First-principles data

With OFR2, we obtain for thulium(III) hydride [P63/mmc] a density of electronic states g(E) within roughly 0.2 eV on either side of the Fermi level of 0.672 states/eV per atom, an electron spin polarization in an energy window around EF of -92.17 % and a highest spin moment of any atom of 1.751 Bohr magnetons.
Calculations on Sc2PtSn [P21/m] with r2SCAN meta-GGA yield a formation energy from the elements of -1.06 eV atom⁻¹.
With r2SCAN meta-GGA, we obtain for neutral interstitial B in Sr2Mg3GaSn4 [P-4m2] (30 atoms per supercell) a maximum host-atom displacement Δr_max of 0.862 Å.
Calculations on Ba15ZrCa8Au8 [I4mm] with r2SCAN meta-GGA yield a density of electronic states g(E) within roughly 0.4 eV on either side of the Fermi level of 0.979 states/eV per atom.
With GGA-PBEsol, we obtain for a neutral native Sc interstitial in scandium sesquiselenide [R-3] (supercell of 40 atoms, under scandium-rich conditions) a defect formation energy of -2.14 eV.
Calculations on Al replacing Si in β-zirconium monosilicide [Cmcm] (1/12 substitution) with GGA-PBEsol yield a density of electronic states g(E) within roughly 0.4 eV on either side of the Fermi level of 0.318 states/eV per atom.
With r2SCAN meta-GGA, we obtain for the (110) face of La3ZnIn2 [P4/mmm] (d_slab = 10.6 Å) a density of electronic states g(E) within roughly 0.2 eV on either side of the Fermi level of 0.744 states/eV per atom.
Calculations on a neutral As-on-P antisite in Y4AsP2 [P21/m] (28-atom cell, from the pure elements) with HSE06 hybrid DFT (remark: doubtful: it includes the strain energy of another functional's geometry) yield a defect formation energy of 0.24 eV.
Calculations on the (101) face of Ca5Ga [P4/mmm] (d_slab = 10.9 Å) with SCAN+rVV10 yield a work function Φ of 2.87 eV.
Calculations on Sr2CaAg2 [P4/mbm] with HISS yield a density of electronic states g(E) within roughly 0.4 eV on either side of the Fermi level of 0.559 states/eV per atom.
With GGA-PBEsol, we obtain for the (110) face of Nb5In [P4/mmm] (d_slab = 9.6 Å) a work function Φ of 4.65 eV.
With GGA-PBEsol, we obtain for BaPb7Si4O16 [Pm] a calculated energy band gap of 2.99 eV.
With HSE06 hybrid DFT, we obtain for Tl4Cr2F2I3Cl3 [C2] (remark: doubtful: it includes the strain energy of another functional's geometry) a formation energy from the elements of -1.36 eV atom⁻¹.
With r2SCAN+rVV10, we obtain for Mn replacing B in magnesium boronitride [P63/mmc] (1/6 substitution) a cell spin magnetic moment of 4 Bohr magnetons and a highest spin moment of any atom of 3.136 Bohr magnetons.
Calculations on a nanosheet of In2SSe2 [C2/m] (2 ML) with r2SCAN+D3(BJ) yield an IP of 6.43 eV.
Calculations on RhSbO4 [P21/c] with SevenNet-l3i5 (machine-learned potential) yield a Voigt–Reuss–Hill shear modulus of 81.20 GPa, an E_VRH of 215.2 GPa, a νH of 0.325, a longitudinal acoustic velocity (polycrystalline average) of 6.765 km s⁻¹, a transverse wave speed cT in a polycrystalline solid of 3.445 km s⁻¹ and a θD from elastic constants of 506.6 K.
With r2SCAN meta-GGA, we obtain for the (110) face of GdPtSi [I41md] (d_slab = 4.3 Å) a density of electronic states g(E) within roughly 0.2 eV on either side of the Fermi level of 0.651 states/eV per atom, an electron spin polarization in an energy window around EF of 41.44 % and a highest spin moment of any atom of 6.918 Bohr magnetons.
With r2SCAN meta-GGA, we obtain for CoAl6Si2 [P31m] a density of electronic states g(E) within roughly 0.4 eV on either side of the Fermi level of 0.239 states/eV per atom.
With r2SCAN meta-GGA, we obtain for MgZr2 [C2/m] a density of electronic states g(E) within roughly 0.4 eV on either side of the Fermi level of 0.747 states/eV per atom.
With RS-DDH, we obtain for Ga replacing Mg (site 1 of 2) in Mg3MoN4 [Pmn21] (1/12 substitution) a calculated width of the largest electronic gap close to EF of 3.467 eV, a cell spin magnetic moment of 1 Bohr magnetons and a highest spin moment of any atom of 0.278 Bohr magnetons.
Calculations on the (101) face of Nb5Mo4Ru [P4/mmm] (d_slab = 12.5 Å) with HISS (remark: doubtful: it includes the strain energy of another functional's geometry) yield a surface energy σ of 3.41 J m⁻².
Calculations on ZnGaNS [Pmc21] with HSE06 hybrid DFT yield a calculated energy band gap of 2.12 eV.
Calculations on the (010) surface of ScNbO4 [C2/c] (15.7 Å film) with MACE-MPA-0 (machine-learned potential) (remark: doubtful: the cells may differ in a second way, such as a distortion that only some of them made, so their differences needn't come from the stated change) yield a surface energy σ of 0.85 J m⁻².
Calculations on a neutral Ir-on-Al antisite in TaIrAl [P-62m] (27-atom cell, from the pure elements) with HSE06 hybrid DFT (remark: doubtful: it includes the strain energy of another functional's geometry) yield a defect formation energy of -0.36 eV.